Computed values

Within r2SCAN+U, monoclinic MnP₄O₁₁ (No. 14) is found to have a bulk modulus B of 37 GPa.